DFT results

r²SCAN on HSE06 geometries run on zinc-blende GaP [F-43m], Te on P's site next to a vacancy of Ga, charge +1, spin 3/2, about C3v symmetry, nucleus: P with 3 Ga at 2.35 to 2.37 Å, with the most spin, mean of 3 alike (remark: the ground state is unsure; the isotropic part lacks core polarization) finished: isotropic ³¹P hyperfine coupling a = 132 MHz, axial ³¹P hyperfine coupling b (A∥ = a + 2b) = 66.7 MHz
DD-PBE0 on HSE06 geometries run on zinc-blende InP [F-43m], oxygen-on-phosphorus substitution complexed with an oxygen-on-phosphorus substitution, charge +1, spin 1/2, about Cs symmetry, nucleus: P with 4 In at 2.55 to 2.58 Å, 6.14 Å from the atom with the most spin (remark: this charge is never the stable one; the isotropic part lacks core polarization) finished: isotropic ³¹P hyperfine coupling a = 5.39 MHz, axial ³¹P hyperfine coupling b (A∥ = a + 2b) = 3.74 MHz